{"formula": "Cd2GeSiAs2P2", "sg": "P1", "case": "start: r²SCAN, carriers: holes", "xc": "G₀W₀@r2SCAN, with spin-orbit coupling where it matters, averaged at 300 K, over all directions", "direction-averaged hole mass from G0W0 [m_0]": 0.32}
{"formula": "AlGeO3", "sg": "P21/c", "xc": "G₀W₀@r2SCAN, with spin-orbit coupling where it matters, averaged at 300 K, over all directions", "direction-averaged hole mass from G0W0 [m_0]": 3.43}
{"formula": "Hf7TiO16", "sg": "P1", "xc": "G₀W₀@r2SCAN, with spin-orbit coupling where it matters, averaged at 300 K, over all directions", "direction-averaged hole mass from G0W0 [m_0]": 2.39}
{"formula": "PbNb2O6", "sg": "Pbcn", "case": "start: r²SCAN, carriers: holes", "xc": "G₀W₀@r2SCAN, with spin-orbit coupling where it matters, averaged at 300 K, over all directions", "direction-averaged hole mass from G0W0 [m_0]": 1.72}
{"formula": "Ca2SnGeTe4", "sg": "Pm", "case": "start: r²SCAN, carriers: holes", "xc": "G₀W₀@r2SCAN, with spin-orbit coupling where it matters, averaged at 300 K, over all directions", "direction-averaged hole mass from G0W0 [m_0]": 0.21}
{"formula": "ThHfO4", "sg": "P21/c", "case": "start: r²SCAN, carriers: holes", "xc": "G₀W₀@r2SCAN, with spin-orbit coupling where it matters, averaged at 300 K, over all directions", "direction-averaged hole mass from G0W0 [m_0]": 5.65}
{"formula": "ThHf3Zr4O16", "sg": "I-4m2", "case": "start: r²SCAN, carriers: holes", "xc": "G₀W₀@r2SCAN, with spin-orbit coupling where it matters, averaged at 300 K, over all directions", "direction-averaged hole mass from G0W0 [m_0]": 3.80}
{"formula": "ScSbS3", "sg": "R3m", "xc": "G₀W₀@r2SCAN, with spin-orbit coupling where it matters, averaged at 300 K, over all directions", "direction-averaged hole mass from G0W0 [m_0]": 0.79}